DFT results

| formula | symmetry | system | method | result |
|---|---|---|---|---|
| TiMo2TaS8 | Pmm2 | neutral S antisite on the Mo site (site 1 of 2), 24-site supercell | r2SCAN+D3(BJ) | mean outward shift of the defect site's first shell of neighbours 0.100 Å; largest shift of a host atom 0.212 Å |
| rock salt ZrN | - | neutral Zr vacancy, 32-site supercell | PBE | density of states within about 0.4 eV of the Fermi level 0.318 states/eV per atom |
| Ni2GeSi | P21/m | (010) surface, 5.1 Å film | r2SCAN | work function 4.61 eV |
| BP | - | (10-10) surface slab, thickness ≈ 8 Å, Al substituted for the outermost B | RPBE | work function 4.07 eV |